{"compound": "low-density non-crystalline InGaZnO4 (mass density 5.24 g/cm³)", "system": "O atom (of a hydroxyl; neighbours Zn at 1.98 Å (which has 4 O), In at 2.15 Å (5 O), In at 2.31 Å (4 O); H at 0.967 Å; 0.97 Å from the defect) at interstitial H (charge -1; as a hydroxyl; nearest metals Zn at 2.5 Å, In at 2.7 Å, In at 2.7 Å, Zn at 3.1 Å and In at 3.3 Å)", "method": "r²SCAN ΔSCF", "remark": "a learned potential made the glass; it may ionize in a larger cell; metals trap two of the electrons, and in HSE06 such forms are almost never as stable as charge +1; includes a lasting rearrangement of the glass; without the cell's charged background, about 0.2 eV higher per unit of positive charge", "XPS chemical shift ΔEb of the O 1s level relative to its mean in the defect-free film [eV]": 1.09}